Calculated properties

Within r2SCAN, tetragonal Hf2Ru (I4/mmm, #139) is found to have a density of states within about 0.2 eV of the Fermi level of 0.941 states/eV per atom and a mean Fermi velocity of 3.509 10⁵ m/s. MgTiCdGa (Pmmm) was studied in vdW-DF2, where its density of states within about 0.2 eV of the Fermi level equals 0.578 states/eV per atom and its mean Fermi velocity equals 3.734 10⁵ m/s. La2Cu2CSi2 (C2/m) was studied in BEEF-vdW, where its density of states within about 0.2 eV of the Fermi level equals 0.564 states/eV per atom. orthorhombic ErRu2GaC (Cmcm, #63) was studied in HSE06 (remark: doubtful: the cells may be in different spin or electronic states, so their differences needn't come from the stated change), where its density of states within about 0.2 eV of the Fermi level equals 0.432 states/eV per atom.